Crystal  System  Theory  Remark  Result
H-adatom-covered C49-TiSi<sub>2</sub>(021) (Si-terminated, axes a < c < b)  surface cell area 1.36 nm²  optB88-vdW//rev-vdW-DF2  not checked against measurements  mean formation energy per adsorbate at 18.4 per nm², against H<sub>2</sub>(g) -0.15 eV
atomic fluorine adsorbed as a layer on Mo(111)  surface cell area 1.2 nm²  r2SCAN+rVV10//rev-vdW-DF2  the surface itself rearranges  mean formation energy per adsorbate at 17.5 per nm², against F<sub>2</sub>(g) -3.84 eV; mean formation energy per adsorbate at 20.0 per nm², against F<sub>2</sub>(g) -3.77 eV